{"compound": "La2Co9Si", "space_group": "Immm", "method": "DFT-r2SCAN", "net spin moment [Bohr magnetons per atom]": 1.18}
{"compound": "Ag3Ge5As4P2", "space_group": "I-42m", "method": "DFT-r2SCAN", "shear modulus [GPa]": 33, "E [GPa]": 86}